DFT results

Formula; Method; Remark; Result
lone Ru adatom on Ru(0001) capped with one pseudomorphic Ir monolayer; transition-state theory on r²SCAN+rVV10; "not checked against measurements; functionals disagree on its spin; the added element's arrangement is assumed"; "rate per path of hopping in the easiest direction (25 °C) 1.3e+08 s⁻¹; rate per path of hopping in the easiest direction (100 °C) 9e+08 s⁻¹; rate per path of hopping in the easiest direction (250 °C) 8.5e+09 s⁻¹; rate per path of hopping in the easiest direction (400 °C) 3e+10 s⁻¹"
isolated Si adatom on Al(111); transition-state theory on r²SCAN+rVV10; "this method missed its lab check on barriers; only a scale, as the barrier is under 3 kT"; "rate per path of hopping in the easiest direction (25 °C) 9.5e+11 s⁻¹; rate per path of hopping in the easiest direction (100 °C) 1.3e+12 s⁻¹; rate per path of hopping in the easiest direction (250 °C) 1.9e+12 s⁻¹; rate per path of hopping in the easiest direction (400 °C) 2.3e+12 s⁻¹"
single Ru adatom on Cu(100) with Al in a quarter of its top layer; transition-state theory on RPBE with r²SCAN+rVV10's prefactor; "not checked against measurements; a lower route may have been missed; the added element's arrangement is assumed"; "rate per path of hopping in the easiest direction (25 °C) 0.00023 s⁻¹; rate per path of hopping in the easiest direction (100 °C) 0.41 s⁻¹; rate per path of hopping in the easiest direction (250 °C) 2100 s⁻¹; rate per path of hopping in the easiest direction (400 °C) 230000 s⁻¹"
single Ir adatom on Ir(111) with a 3:1 Ir:Mn mixed surface layer; transition-state theory on PBEsol; "not checked against measurements; the added element's arrangement is assumed"; "rate per path of hopping in the easiest direction (25 °C) 12000 s⁻¹; rate per path of hopping in the easiest direction (100 °C) 570000 s⁻¹; rate per path of hopping in the easiest direction (250 °C) 4.5e+07 s⁻¹; rate per path of hopping in the easiest direction (400 °C) 5e+08 s⁻¹"
titanium adatom on graphene; transition-state theory on PBEsol with r²SCAN+rVV10's prefactor; the same calculation in r2SCAN+rVV10 missed its lab check on barriers; "rate per path of hopping in the easiest direction (25 °C) 300 s⁻¹; rate per path of hopping in the easiest direction (100 °C) 41000 s⁻¹; rate per path of hopping in the easiest direction (250 °C) 1.1e+07 s⁻¹; rate per path of hopping in the easiest direction (400 °C) 2.6e+08 s⁻¹"
isolated Mo atom on Cl–Si(111) with one Cl bonded to every outermost Si atom; transition-state theory on r²SCAN+rVV10; "this method missed its lab check on barriers; the search for paths was incomplete; a lower route may have been missed; a saddle lies slightly off the traced path; it has partly or wholly broken a bond of the surface; assumes that the spin changes freely along the path"; "rate per path of hopping in the easiest direction (25 °C) 0.49 s⁻¹; rate per path of hopping in the easiest direction (100 °C) 220 s⁻¹; rate per path of hopping in the easiest direction (250 °C) 240000 s⁻¹; rate per path of hopping in the easiest direction (400 °C) 1.2e+07 s⁻¹"
Ni(111) with a single Ni adatom; transition-state theory on RPBE; "the same calculation in r2SCAN+rVV10 missed its lab check on barriers; only a scale, as the barrier is under 3 kT"; "rate per path of hopping in the easiest direction (100 °C) 1.2e+11 s⁻¹; rate per path of hopping in the easiest direction (250 °C) 2.7e+11 s⁻¹; rate per path of hopping in the easiest direction (400 °C) 4.4e+11 s⁻¹"
isolated C atom adsorbed on the bare Ta termination of θ-TaN(0001); transition-state theory on r²SCAN+rVV10 with rev-vdW-DF2's prefactor; "this method missed its lab check on barriers; the slab's magnetism may be an artefact"; "rate per path of hopping in the easiest direction (25 °C) 87000 s⁻¹; rate per path of hopping in the easiest direction (100 °C) 3.5e+06 s⁻¹; rate per path of hopping in the easiest direction (250 °C) 2.4e+08 s⁻¹; rate per path of hopping in the easiest direction (400 °C) 2.5e+09 s⁻¹"
single Cu adatom on W(110) with Sn in a quarter of its top layer; transition-state theory on r²SCAN+rVV10; "not checked against measurements; the added element's arrangement is assumed"; "rate per path of hopping in the easiest direction (25 °C) 0.077 s⁻¹; rate per path of hopping in the easiest direction (100 °C) 43 s⁻¹; rate per path of hopping in the easiest direction (250 °C) 59000 s⁻¹; rate per path of hopping in the easiest direction (400 °C) 3.2e+06 s⁻¹"
single Mo adatom on Mo(110) with a 3:1 Mo:Si mixed surface layer; transition-state theory on r²SCAN+rVV10; "not checked against measurements; the added element's arrangement is assumed"; "rate per path of hopping in the easiest direction (25 °C) 0.0016 s⁻¹; rate per path of hopping in the easiest direction (100 °C) 2.0 s⁻¹; rate per path of hopping in the easiest direction (250 °C) 6500 s⁻¹; rate per path of hopping in the easiest direction (400 °C) 580000 s⁻¹"
single Cl adatom on one-layer MoS2; transition-state theory on rev-vdW-DF2; "the same calculation in r2SCAN+rVV10 missed its lab check on barriers; the prefactor is assumed, and may be tenfold off"; "rate per path of hopping in the easiest direction (25 °C) 7.7e+08 s⁻¹; rate per path of hopping in the easiest direction (100 °C) 5.9e+09 s⁻¹; rate per path of hopping in the easiest direction (250 °C) 6.5e+10 s⁻¹; rate per path of hopping in the easiest direction (400 °C) 2.6e+11 s⁻¹"
a single Pt adatom on bare GaN(10-10); transition-state theory on PBEsol with r²SCAN+rVV10's prefactor; the same calculation in r2SCAN+rVV10 missed its lab check on barriers; "rate per path of hopping in the easiest direction (25 °C) 0.12 s⁻¹; rate per path of hopping in the easiest direction (100 °C) 58 s⁻¹; rate per path of hopping in the easiest direction (250 °C) 67000 s⁻¹; rate per path of hopping in the easiest direction (400 °C) 3.4e+06 s⁻¹"
isolated Cu adatom on Hf(0001); transition-state theory on RPBE with PBEsol's prefactor; "the same calculation in r2SCAN+rVV10 missed its lab check on barriers; the slab's magnetism may be an artefact"; "rate per path of hopping in the easiest direction (25 °C) 1.8e+10 s⁻¹; rate per path of hopping in the easiest direction (100 °C) 4.6e+10 s⁻¹"
a single C adatom on Pd(111); transition-state theory on PBEsol; the same calculation in r2SCAN+rVV10 missed its lab check on barriers; "rate per path of hopping in the easiest direction (25 °C) 160 s⁻¹; rate per path of hopping in the easiest direction (100 °C) 25000 s⁻¹; rate per path of hopping in the easiest direction (250 °C) 8e+06 s⁻¹; rate per path of hopping in the easiest direction (400 °C) 2e+08 s⁻¹"
single Rh adatom on clean α-Al2O3(0001); transition-state theory on r²SCAN+rVV10; this method missed its lab check on barriers; "rate per path of hopping in the easiest direction (25 °C) 60000 s⁻¹; rate per path of hopping in the easiest direction (100 °C) 2e+06 s⁻¹; rate per path of hopping in the easiest direction (250 °C) 1.1e+08 s⁻¹; rate per path of hopping in the easiest direction (400 °C) 1e+09 s⁻¹"
single Rh adatom on Rh(111) with a 3:1 Rh:Cr mixed surface layer; transition-state theory on r²SCAN+rVV10 with PBEsol's prefactor; "not checked against measurements; the program warned about an electronic state; the added element's arrangement is assumed"; "rate per path of hopping in the easiest direction (25 °C) 6e+08 s⁻¹; rate per path of hopping in the easiest direction (100 °C) 3.1e+09 s⁻¹; rate per path of hopping in the easiest direction (250 °C) 2e+10 s⁻¹; rate per path of hopping in the easiest direction (400 °C) 5.5e+10 s⁻¹"